Simulation summary

| Formula | Symmetry | System | Method | Remark | Result |
|---|---|---|---|---|---|
| InSb | Cmcm | - | DFT-PBEsol | - | density of states N(E) averaged over approximately E<sub>F</sub> ± 0.4 eV 0.380 states/eV per atom; energy relative to the rock-salt phase -27.54 meV atom⁻¹ |
| Mn<sub>3</sub>CdTe<sub>4</sub> | P-3m1 | spins ferromagnetic | vdW-DF-C09 | - | density of states N(E) averaged over approximately E<sub>F</sub> ± 0.4 eV 0.641 states/eV per atom; degree of spin polarisation around E<sub>F</sub> -4.21 %; highest spin moment of any atom 4.236 μ_B |
| Ga<sub>4</sub>Ta<sub>2</sub>ScYAs<sub>4</sub> | C222 | +1% uniaxial strain along [100] | DFT-PBE | - | density of states N(E) averaged over approximately E<sub>F</sub> ± 0.4 eV 0.428 states/eV per atom |
| InB<sub>6</sub>P<sub>2</sub>Sb<sub>5</sub> | R3m | - | revTPSS | - | density of states N(E) averaged over approximately E<sub>F</sub> ± 0.4 eV 0.163 states/eV per atom |
| Mo<sub>4</sub>Hf<sub>8</sub>CN<sub>3</sub> | P-3m1 | - | DFT-PBE | - | density of states N(E) averaged over approximately E<sub>F</sub> ± 0.4 eV 0.868 states/eV per atom |
| La2Ag3Cu3Al4 | Amm2 | +1.6% uniaxial strain along [010] | LAK | - | density of states N(E) averaged over approximately E<sub>F</sub> ± 0.4 eV 0.413 states/eV per atom |
| WNbO<sub>4</sub> | P2<sub>1</sub>/c | - | SCAN | - | density of states N(E) averaged over approximately E<sub>F</sub> ± 0.4 eV 0.909 states/eV per atom |
| Fe<sub>3</sub>N<sub>4</sub> | Fd-3m | - | DFT (LDA) | - | density of states N(E) averaged over approximately E<sub>F</sub> ± 0.4 eV 0.707 states/eV per atom; degree of spin polarisation around E<sub>F</sub> -26.91 %; highest spin moment of any atom 1.565 μ_B |
| Ge<sub>7</sub>C | C2/m | +2.25% biaxial strain in the (001) plane | DFT-r2SCAN | - | density of states N(E) averaged over approximately E<sub>F</sub> ± 0.4 eV 0.095 states/eV per atom |
| RuCo2Ni2Si10 | R3m | +2.4% biaxial strain in the (0001) plane | DFT-PBEsol | - | density of states N(E) averaged over approximately E<sub>F</sub> ± 0.4 eV 0.324 states/eV per atom; E<sub>strained</sub> − E<sub>unstrained</sub> 11.58 meV atom⁻¹; average of the two in-plane principal stresses (tension taken as positive) 6.133 GPa |
| Pt<sub>6</sub>Nb<sub>7</sub> | R-3m | - | RPBE | - | density of states N(E) averaged over approximately E<sub>F</sub> ± 0.4 eV 0.892 states/eV per atom |
| HfMo2N3 | C2/m | C2/m order with 33% unlike pairs | DFT-r2SCAN | - | density of states N(E) averaged over approximately E<sub>F</sub> ± 0.4 eV 0.326 states/eV per atom |
| Al<sub>8</sub>RuLa<sub>2</sub> | P4/mmm | - | DFT-PBE | - | density of states N(E) averaged over approximately E<sub>F</sub> ± 0.4 eV 0.376 states/eV per atom |
| WV2ReS8 | P-6m2 | on the lattice of WMo2ReS8 | vdW-DF-C09 | - | density of states N(E) averaged over approximately E<sub>F</sub> ± 0.4 eV 0.560 states/eV per atom; degree of spin polarisation around E<sub>F</sub> -2.63 %; highest spin moment of any atom 0.377 μ_B |
| AlFe<sub>2</sub>O<sub>4</sub> | Imma | on the lattice of V2AlO4 | DFT-r2SCAN | - | density of states N(E) averaged over approximately E<sub>F</sub> ± 0.4 eV 0.334 states/eV per atom; degree of spin polarisation around E<sub>F</sub> -99.96 %; highest spin moment of any atom 3.974 μ_B |
| Ni<sub>4</sub>PbSrO<sub>6</sub> | Cmmm | - | DFT-PBE | - | density of states N(E) averaged over approximately E<sub>F</sub> ± 0.4 eV 0.572 states/eV per atom; degree of spin polarisation around E<sub>F</sub> -24.72 %; highest spin moment of any atom 0.359 μ_B |
| fcc Ni | - | no spin | DFT-PBE | doubtful: the average over energy may be far from the value at the Fermi level itself, and can even change the other way | density of states N(E) averaged over approximately E<sub>F</sub> ± 0.4 eV 2.180 states/eV per atom |
| Nb<sub>4</sub>Ta<sub>4</sub>As<sub>3</sub>P<sub>5</sub> | Pm | -0.8% uniaxial strain along [100] | WC | - | density of states N(E) averaged over approximately E<sub>F</sub> ± 0.4 eV 0.237 states/eV per atom |
| MnS<sub>2</sub> | Fd-3m | no spin | DFT-PBEsol | - | density of states N(E) averaged over approximately E<sub>F</sub> ± 0.4 eV 1.383 states/eV per atom; energy relative to the FM-initialized state 613.0 meV per Mn atom |
| ordered Hf<sub>0.25</sub>Ti<sub>0.75</sub>Si | Pm | +2.25% shear strain between [100] and [010] | DFT (LDA) | - | density of states N(E) averaged over approximately E<sub>F</sub> ± 0.4 eV 0.372 states/eV per atom; E<sub>strained</sub> − E<sub>unstrained</sub> 3.869 meV atom⁻¹; shear stress 3.721 GPa |
| ordered Hf<sub>0.25</sub>Zr<sub>0.75</sub>Se<sub>2</sub> | P4/mmm | - | DFT-PBE | doubtful | density of states N(E) averaged over approximately E<sub>F</sub> ± 0.4 eV 0.416 states/eV per atom |
| Co<sub>6</sub>GeSi<sub>5</sub> | Pmm2 | - | DFT-PBEsol | - | density of states N(E) averaged over approximately E<sub>F</sub> ± 0.4 eV 0.695 states/eV per atom; degree of spin polarisation around E<sub>F</sub> -5.71 %; highest spin moment of any atom 0.417 μ_B |
| PdFe<sub>3</sub>Li<sub>3</sub>O<sub>8</sub> | R-3m | - | DFT (LDA) | - | density of states N(E) averaged over approximately E<sub>F</sub> ± 0.4 eV 0.652 states/eV per atom; degree of spin polarisation around E<sub>F</sub> -3.76 %; highest spin moment of any atom 3.719 μ_B |
| Mo<sub>6</sub>WC<sub>7</sub> | P-6m2 | - | DFT-PBEsol | - | density of states N(E) averaged over approximately E<sub>F</sub> ± 0.4 eV 0.216 states/eV per atom |
| NbTi<sub>3</sub>Hf<sub>2</sub>N<sub>6</sub> | C2/m | -2% biaxial strain in the (001) plane | DFT-r2SCAN | - | density of states N(E) averaged over approximately E<sub>F</sub> ± 0.4 eV 0.384 states/eV per atom; E<sub>strained</sub> − E<sub>unstrained</sub> 17.81 meV atom⁻¹; average of the two in-plane principal stresses (tension taken as positive) -13.83 GPa |
| WIn<sub>8</sub>SSe<sub>6</sub> | P3m1 | +2.25% shear strain between [1-100] and [11-20] | DFT (LDA) | - | density of states N(E) averaged over approximately E<sub>F</sub> ± 0.4 eV 0.261 states/eV per atom |
| SbBN<sub>2</sub> | P3m1 | - | r2SCAN+rVV10 | - | density of states N(E) averaged over approximately E<sub>F</sub> ± 0.4 eV 0.194 states/eV per atom |
| PtBiSb | R3 | - | DFT-PBEsol | - | density of states N(E) averaged over approximately E<sub>F</sub> ± 0.4 eV 0.275 states/eV per atom |
| WTa<sub>4</sub>S<sub>8</sub> | P-3m1 | - | DFT (LDA) | - | density of states N(E) averaged over approximately E<sub>F</sub> ± 0.4 eV 0.474 states/eV per atom |
| ordered TiGe<sub>0.5</sub>Si<sub>1.5</sub> | C222 | - | DFT (LDA) | - | density of states N(E) averaged over approximately E<sub>F</sub> ± 0.4 eV 0.368 states/eV per atom |
| MnBe<sub>2</sub> | P6<sub>3</sub>/mmc | +1.6% biaxial strain in the (0001) plane, other dimensions held | DFT-PBEsol | - | density of states N(E) averaged over approximately E<sub>F</sub> ± 0.4 eV 0.660 states/eV per atom; E<sub>strained</sub> − E<sub>unstrained</sub> 6.147 meV atom⁻¹; average of the two in-plane principal stresses (tension taken as positive) 7.565 GPa |
| CoNiSi4 | R-3m | - | DFT-PBE | - | density of states N(E) averaged over approximately E<sub>F</sub> ± 0.4 eV 0.204 states/eV per atom |